With HSE06, we obtain for Hg3Zn3S2Se4 (space group P3m1) a volume of 25 Å³ per atom.
With HSE06, we obtain for SrCuMnGe2 (space group F222, no. 22) (I-4m2 ordering) a theoretical band gap of 0.0 eV.
Calculations on Na2SeS (space group P63mc, no. 186) (biaxial ε∥ = +1.6%, (10-10) plane) with GW (G₀W₀@r²SCAN) yield a theoretical band gap of 2.7 eV.
Calculations on vacancy-ordered double perovskite Cs2TeBr6 (space group Fm-3m, no. 225) with PBEsol+SOC yield a theoretical smallest direct gap of 2.216 eV.
With PBEsol, we obtain for VGe2 (space group P6222, no. 180) (biaxial ε∥ = -2%, (0001) plane) a volume of 14 Å³ per atom.
Calculations on Cu2SiTe3 (space group Cc, no. 9) with r2SCAN yield a volume of 26 Å³ per atom.
With HSE06, we obtain for Ca2Ir4ZnSi3 (space group P-4m2) an elastic constant C33 of 230.5 GPa, an elastic constant C44 of 50.18 GPa, a Poisson's ratio (Hill average) of 0.336, a longitudinal speed of sound in a polycrystal of 4.954 km/s, a transverse speed of sound in a polycrystal of 2.460 km/s and an elastic Debye temperature of 320.7 K.
With HSE06, we obtain for Sc4WMn5 (space group P4/mmm, no. 123) (FM) a theoretical band gap of 0.0 eV.
With HSE06+D3, we obtain for Bi2S2ICl (space group P3m1) (on the lattice of Bi2Se2ICl) a theoretical band gap of 1.5 eV.
Calculations on PbFe2Cl6 (space group P-31m, no. 162) with revTPSS yield a density of states within about 0.2 eV of the Fermi level of 1.041 states/eV per atom, a spin polarisation near the Fermi level of -100 % and a largest spin moment on one atom of 3.523 μB.
Calculations on Mn2AgSnS4 (space group I-4, no. 82) with r2SCAN yield a volume of 23 Å³ per atom.
With rev-vdW-DF2, we obtain for Ge2Ga2Te5 (space group P-3m1, no. 164) a density of states within about 0.2 eV of the Fermi level of 0.374 states/eV per atom.